Relaxed structures from a DFT study of the step MoF6 → MoF5* + F* on bare W(110)

They can include metastable forms, forms that only their symmetry keeps from distorting, and reference structures, such as a clean host or a free molecule. Many lattices were held, and may come from another functional. Learned potentials proposed many of the starting structures, and made any amorphous part.

A slab (6 F, 1 Mo and 64 W atoms, net moment 1.1 μB), relaxed in r2SCAN+rVV10 with the first 32 atoms held:
71
Lattice="10.9511 0 0 -3.6504 10.3248 0 0 0 21" pbc="T T F"
W 0.913 1.291 4.75
W 3.65 1.291 4.75
W 6.388 1.291 4.75
W 9.126 1.291 4.75
W 0 3.872 4.75
W 2.738 3.872 4.75
W 5.476 3.872 4.75
W 8.213 3.872 4.75
W -0.913 6.453 4.75
W 1.825 6.453 4.75
W 4.563 6.453 4.75
W 7.301 6.453 4.75
W -1.825 9.034 4.75
W 0.913 9.034 4.75
W 3.65 9.034 4.75
W 6.388 9.034 4.75
W 0 0 6.985
W 2.738 0 6.985
W 5.476 0 6.985
W 8.213 0 6.985
W -0.913 2.581 6.985
W 1.825 2.581 6.985
W 4.563 2.581 6.985
W 7.301 2.581 6.985
W -1.825 5.162 6.985
W 0.913 5.162 6.985
W 3.65 5.162 6.985
W 6.388 5.162 6.985
W -2.738 7.744 6.985
W 0 7.744 6.985
W 2.738 7.744 6.985
W 5.476 7.744 6.985
W 0.898 1.283 9.205
W 3.623 1.27 9.199
W 6.362 1.302 9.22
W 9.098 1.308 9.224
W 0.013 3.868 9.229
W 5.478 3.867 9.207
W 8.197 3.891 9.208
W -0.886 6.446 9.209
W 1.846 6.437 9.232
W 4.59 6.45 9.212
W 7.321 6.479 9.19
W -1.821 9.032 9.223
W 0.919 9.02 9.21
W 3.65 9.038 9.213
W 6.381 9.047 9.211
W 2.749 3.857 9.251
W 9.972 2.561 11.323
W -1.77 5.164 11.331
W -2.706 7.769 11.316
W 5.475 7.807 11.333
W -0.944 10.309 11.323
W 1.813 10.267 11.34
W 8.201 0.001 11.355
W 10.936 0.004 11.352
W 1.79 2.528 11.404
W 4.512 2.49 11.419
W 0.888 5.171 11.414
W 6.461 5.247 11.406
W 0.032 7.71 11.364
W 2.744 7.746 11.351
W 7.255 2.605 11.486
W 3.76 5.195 11.452
F 1.442 3.854 12.99
F 4.238 2.262 13.506
Mo 5.469 3.89 13.466
F 3.797 5.113 13.525
F 6.68 5.529 13.5
F 7.138 2.681 13.574
F 5.447 3.902 15.36

A slab (6 F, 1 Mo and 64 W atoms, net moment 1.1 μB), relaxed in rev-vdW-DF2 with the first 32 atoms held:
71
Lattice="10.9511 0 0 -3.6504 10.3248 0 0 0 21" pbc="T T F"
W 0.913 1.291 4.75
W 3.65 1.291 4.75
W 6.388 1.291 4.75
W 9.126 1.291 4.75
W 0 3.872 4.75
W 2.738 3.872 4.75
W 5.476 3.872 4.75
W 8.213 3.872 4.75
W -0.913 6.453 4.75
W 1.825 6.453 4.75
W 4.563 6.453 4.75
W 7.301 6.453 4.75
W -1.825 9.034 4.75
W 0.913 9.034 4.75
W 3.65 9.034 4.75
W 6.388 9.034 4.75
W 0 0 6.985
W 2.738 0 6.985
W 5.476 0 6.985
W 8.213 0 6.985
W -0.913 2.581 6.985
W 1.825 2.581 6.985
W 4.563 2.581 6.985
W 7.301 2.581 6.985
W -1.825 5.162 6.985
W 0.913 5.162 6.985
W 3.65 5.162 6.985
W 6.388 5.162 6.985
W -2.738 7.744 6.985
W 0 7.744 6.985
W 2.738 7.744 6.985
W 5.476 7.744 6.985
W 0.898 1.285 9.216
W 3.622 1.27 9.206
W 6.362 1.304 9.233
W 9.098 1.309 9.234
W 0.012 3.869 9.238
W 5.478 3.869 9.217
W 8.195 3.891 9.221
W -0.884 6.446 9.221
W 1.846 6.437 9.241
W 4.589 6.449 9.225
W 7.321 6.48 9.197
W -1.822 9.031 9.232
W 0.919 9.021 9.221
W 3.65 9.037 9.224
W 6.38 9.048 9.222
W 2.749 3.859 9.259
W 9.97 2.563 11.345
W -2.708 7.768 11.342
W -0.944 10.31 11.349
W 8.197 0.004 11.378
W 10.933 0.004 11.376
W 1.795 2.533 11.419
W 4.507 2.492 11.437
W -1.771 5.169 11.354
W 0.89 5.166 11.438
W 6.463 5.251 11.424
W 0.032 7.712 11.388
W 2.75 7.743 11.373
W 5.476 7.81 11.358
W 1.813 10.266 11.363
W 7.246 2.614 11.502
W 3.757 5.18 11.471
F 1.383 3.833 13.041
Mo 5.471 3.888 13.479
F 4.269 2.25 13.557
F 7.132 2.687 13.618
F 3.804 5.097 13.577
F 6.667 5.529 13.551
F 5.455 3.898 15.392

A slab (6 F, 1 Mo and 64 W atoms, net moment 1.1 μB), relaxed in PBEsol with the first 32 atoms held:
71
Lattice="10.9511 0 0 -3.6504 10.3248 0 0 0 21" pbc="T T F"
W 0.913 1.291 4.75
W 3.65 1.291 4.75
W 6.388 1.291 4.75
W 9.126 1.291 4.75
W 0 3.872 4.75
W 2.738 3.872 4.75
W 5.476 3.872 4.75
W 8.213 3.872 4.75
W -0.913 6.453 4.75
W 1.825 6.453 4.75
W 4.563 6.453 4.75
W 7.301 6.453 4.75
W -1.825 9.034 4.75
W 0.913 9.034 4.75
W 3.65 9.034 4.75
W 6.388 9.034 4.75
W 0 0 6.985
W 2.738 0 6.985
W 5.476 0 6.985
W 8.213 0 6.985
W -0.913 2.581 6.985
W 1.825 2.581 6.985
W 4.563 2.581 6.985
W 7.301 2.581 6.985
W -1.825 5.162 6.985
W 0.913 5.162 6.985
W 3.65 5.162 6.985
W 6.388 5.162 6.985
W -2.738 7.744 6.985
W 0 7.744 6.985
W 2.738 7.744 6.985
W 5.476 7.744 6.985
W 0.897 1.284 9.191
W 3.621 1.266 9.18
W 6.36 1.302 9.207
W 9.096 1.309 9.209
W 0.012 3.869 9.213
W 2.751 3.857 9.235
W 5.478 3.868 9.191
W 8.195 3.892 9.196
W -0.884 6.446 9.195
W 1.849 6.435 9.216
W 4.591 6.449 9.2
W 7.323 6.484 9.172
W -1.821 9.031 9.206
W 0.919 9.019 9.195
W 3.649 9.037 9.198
W 6.38 9.049 9.197
W 8.196 0.002 11.323
W 10.933 0.004 11.319
W 9.97 2.563 11.292
W -1.768 5.169 11.301
W 0.032 7.71 11.332
W 2.75 7.744 11.319
W -2.706 7.769 11.29
W 5.477 7.812 11.304
W -0.944 10.309 11.296
W 1.812 10.263 11.309
W 1.792 2.532 11.366
W 4.503 2.484 11.387
W 7.242 2.616 11.449
W 0.888 5.162 11.383
W 3.766 5.179 11.42
W 6.468 5.258 11.374
F 1.391 3.84 12.963
Mo 5.473 3.888 13.396
F 4.285 2.263 13.488
F 7.12 2.699 13.545
F 3.82 5.084 13.507
F 6.658 5.514 13.481
F 5.458 3.899 15.297
